Within GGA-PBE, MnHfO3 (space group R3c) is found to have a lattice constant a of 5.384 Å and a lattice constant c of 14.47 Å. The (11-20) surface of YAlO3 (space group R-3c) (5.3 Å film) was studied in RPBE, where its electron affinity equals 1.88 eV. Within AM05, Mo2Nb (10-10) (space group P-3m1, no. 164) (7.9 Å thick film) (remark: doubtful: the cells may differ in a second way, such as a distortion that only some of them made, so their differences needn't come from the stated change) is found to have a work function of 3.72 eV. B2NP (11-20) (space group R3m, no. 160) (5.8 Å thick film) was studied in r²SCAN, where its surface energy equals -0.06 J/m2. Pb_In in a sheet of GaInSe2 (substitution level 1/8) was studied in PBEsol+D3 (remark: doubtful), where its electron affinity equals 4.40 eV. Ga8ZnPt (010) (space group C222, no. 21) (5.8 Å thick film) was studied in GGA-PBE, where its mean distance to the nearest neighbour equals 2.602 Å, its distance between the film's outermost nuclei equals 3.025 Å and its shortest distance between two atoms equals 2.600 Å. Within GGA-PBEsol, a neutral O interstitial in RuTe2 (space group Pa-3) (24-atom cell, Te-rich) is found to have a defect formation energy of 0.68 eV. Sn2HgAu9 (100) (space group C2, no. 5) (4.4 Å thick film) was studied in GGA-PBE, where its mean distance to the nearest neighbour equals 2.734 Å, its distance between the film's outermost nuclei equals 3.030 Å and its shortest distance between two atoms equals 2.726 Å. A neutral Zr vacancy (site 1 of 2) in Ba4Zr3SnO12 (space group P4/mmm) (40-atom cell, from the pure elements) was studied in GGA-PBEsol, where its defect formation energy equals 16.73 eV. Within PET-OMat-S (machine-learned potential), AlCuAg2 (space group I-4m2, no. 119) is found to have an elastic constant C11 of 110.7 GPa, an elastic constant C12 of 116.3 GPa, an elastic constant C13 of 86.23 GPa, an elastic constant C33 of 137.0 GPa and an elastic constant C44 of 42.90 GPa. A (100) film of PtGe2 (about 12 Å thick) was studied in LDA, where its calculated band gap equals 0.00 eV. A 2D sheet of MoWTe4 was studied in PET-OMat-S (machine-learned potential), where its energy of formation equals -0.18 eV/atom.